{"compound": "intermetallic MgCoSn", "space_group": "P4/nmm, No. 129", "method": "r2SCAN", "shear elastic modulus [GPa]": 30.8, "E [GPa]": 80.1, "Poisson's ratio": 0.30, "mass density [g cm⁻³]": 6.03, "bulk modulus [GPa]": 67.0, "universal elastic anisotropy index": 2.0}
{"compound": "intermetallic Mg2NbIr3", "space_group": "Cmmm, No. 65", "method": "r2SCAN", "shear elastic modulus [GPa]": 90.6, "E [GPa]": 234, "Poisson's ratio": 0.29, "mass density [g cm⁻³]": 13, "bulk modulus [GPa]": 187, "universal elastic anisotropy index": 0.59}
{"compound": "Sc3HfAl8", "space_group": "R3m", "method": "r2SCAN", "shear elastic modulus [GPa]": 87.8, "E [GPa]": 205, "Poisson's ratio": 0.17, "mass density [g cm⁻³]": 4.13, "bulk modulus [GPa]": 103, "universal elastic anisotropy index": 0.02}
{"compound": "TiTa2W3", "space_group": "P4/mmm", "method": "r2SCAN", "shear elastic modulus [GPa]": 64.0, "E [GPa]": 176, "Poisson's ratio": 0.38, "mass density [g cm⁻³]": 16.1, "bulk modulus [GPa]": 235, "universal elastic anisotropy index": 0.06}
{"compound": "BrCeMoO4", "space_group": "Pc, No. 7", "method": "r²SCAN+U", "shear elastic modulus [GPa]": 31.7, "E [GPa]": 82.8, "Poisson's ratio": 0.31, "mass density [g cm⁻³]": 5.47, "bulk modulus [GPa]": 70.7, "universal elastic anisotropy index": 1.0}
{"compound": "Ag2Se2SnTe", "space_group": "Cmc21, No. 36", "method": "r²SCAN+rVV10", "shear elastic modulus [GPa]": 10.9, "E [GPa]": 30.3, "Poisson's ratio": 0.39, "mass density [g cm⁻³]": 5.88, "bulk modulus [GPa]": 47.0, "universal elastic anisotropy index": 0.31}
{"compound": "Li6Ho(BO3)3", "space_group": "P21/c", "method": "r2SCAN", "shear elastic modulus [GPa]": 44.5, "E [GPa]": 114, "Poisson's ratio": 0.28, "mass density [g cm⁻³]": 3.43, "bulk modulus [GPa]": 85.5, "universal elastic anisotropy index": 0.34}
{"compound": "intermetallic Ba6Ca7", "space_group": "R-3m, No. 166", "method": "r2SCAN", "shear elastic modulus [GPa]": 7.8, "E [GPa]": 19.4, "Poisson's ratio": 0.24, "mass density [g cm⁻³]": 2.53, "bulk modulus [GPa]": 12.6, "universal elastic anisotropy index": 0.51}
{"compound": "Y2CuAl3", "space_group": "P63/mmc", "method": "r2SCAN", "shear elastic modulus [GPa]": 60.9, "E [GPa]": 148, "Poisson's ratio": 0.21, "mass density [g cm⁻³]": 4.64, "bulk modulus [GPa]": 86.1, "universal elastic anisotropy index": 0.05}
{"compound": "intermetallic Pd5Pt", "space_group": "Cmmm, No. 65", "method": "r2SCAN", "shear elastic modulus [GPa]": 58.3, "E [GPa]": 159, "Poisson's ratio": 0.36, "mass density [g cm⁻³]": 13.4, "bulk modulus [GPa]": 196, "universal elastic anisotropy index": 0.97}
{"compound": "Ti4FeCo3", "space_group": "P4/mmm", "method": "r2SCAN", "shear elastic modulus [GPa]": 90.1, "E [GPa]": 226, "Poisson's ratio": 0.25, "mass density [g cm⁻³]": 6.62, "bulk modulus [GPa]": 154, "universal elastic anisotropy index": 0.01}
{"compound": "cobalt aluminum selenide (CoAl2Se4)", "space_group": "R-3m, No. 166", "method": "r²SCAN+rVV10", "shear elastic modulus [GPa]": 20.8, "E [GPa]": 52.7, "Poisson's ratio": 0.27, "mass density [g cm⁻³]": 4.45, "bulk modulus [GPa]": 34.9, "universal elastic anisotropy index": 2.0}
{"compound": "As2Ru3Sc3Si", "space_group": "P-62m, No. 189", "method": "r2SCAN", "shear elastic modulus [GPa]": 96.2, "E [GPa]": 242, "Poisson's ratio": 0.26, "mass density [g cm⁻³]": 7.18, "bulk modulus [GPa]": 168, "universal elastic anisotropy index": 0.01}
{"compound": "intermetallic V4MnRu", "space_group": "P4/mmm, No. 123", "method": "r2SCAN", "shear elastic modulus [GPa]": 106, "E [GPa]": 257, "Poisson's ratio": 0.22, "mass density [g cm⁻³]": 7.61, "bulk modulus [GPa]": 150, "universal elastic anisotropy index": 0.16}
{"compound": "Cu2MnAlTe4", "space_group": "I-42m", "method": "r²SCAN+rVV10", "shear elastic modulus [GPa]": 14.2, "E [GPa]": 39.1, "Poisson's ratio": 0.38, "mass density [g cm⁻³]": 5.49, "bulk modulus [GPa]": 54.4, "universal elastic anisotropy index": 0.91}
{"compound": "intermetallic Sc5Mg4Ag", "space_group": "P4/mmm, No. 123", "method": "r2SCAN", "shear elastic modulus [GPa]": 31.7, "E [GPa]": 80.1, "Poisson's ratio": 0.26, "mass density [g cm⁻³]": 3.17, "bulk modulus [GPa]": 56.3, "universal elastic anisotropy index": 2.8}
{"compound": "intermetallic TiPdCu", "space_group": "I4mm, No. 107", "method": "r2SCAN", "shear elastic modulus [GPa]": 56.0, "E [GPa]": 152, "Poisson's ratio": 0.35, "mass density [g cm⁻³]": 8.49, "bulk modulus [GPa]": 170, "universal elastic anisotropy index": 4.9}
{"compound": "Ba2Sr7", "space_group": "P-31m", "method": "r2SCAN", "shear elastic modulus [GPa]": 6.1, "E [GPa]": 15.3, "Poisson's ratio": 0.26, "mass density [g cm⁻³]": 2.77, "bulk modulus [GPa]": 10.6, "universal elastic anisotropy index": 4.5}
{"compound": "silver magnesium fluoride (Ag3MgF6)", "space_group": "P21/c, No. 14", "method": "r2SCAN", "shear elastic modulus [GPa]": 16.8, "E [GPa]": 46.8, "Poisson's ratio": 0.39, "mass density [g cm⁻³]": 5.75, "bulk modulus [GPa]": 71.7, "universal elastic anisotropy index": 1.4}
{"compound": "SmAg2In", "space_group": "Fm-3m", "method": "r2SCAN", "shear elastic modulus [GPa]": 26.6, "E [GPa]": 72.0, "Poisson's ratio": 0.35, "mass density [g cm⁻³]": 9.22, "bulk modulus [GPa]": 82.6, "universal elastic anisotropy index": 1.2}
{"compound": "strontium indium germanide (Sr2In3Ge2)", "space_group": "C2/m, No. 12", "method": "r2SCAN", "shear elastic modulus [GPa]": 19.9, "E [GPa]": 51.4, "Poisson's ratio": 0.29, "mass density [g cm⁻³]": 5.85, "bulk modulus [GPa]": 41.4, "universal elastic anisotropy index": 1.6}
{"compound": "intermetallic LaY2In3", "space_group": "P4/mmm, No. 123", "method": "r2SCAN", "shear elastic modulus [GPa]": 25.2, "E [GPa]": 66.0, "Poisson's ratio": 0.31, "mass density [g cm⁻³]": 6.56, "bulk modulus [GPa]": 58.0, "universal elastic anisotropy index": 3.6}
{"compound": "intermetallic MgCo2Sn2", "space_group": "Pmmn, No. 59", "method": "r2SCAN", "shear elastic modulus [GPa]": 56.1, "E [GPa]": 137, "Poisson's ratio": 0.22, "mass density [g cm⁻³]": 7.31, "bulk modulus [GPa]": 80.8, "universal elastic anisotropy index": 0.12}
{"compound": "Cu2CdSnSe3S", "space_group": "Cm", "method": "r2SCAN", "shear elastic modulus [GPa]": 22.8, "E [GPa]": 60.9, "Poisson's ratio": 0.34, "mass density [g cm⁻³]": 5.50, "bulk modulus [GPa]": 62.9, "universal elastic anisotropy index": 0.94}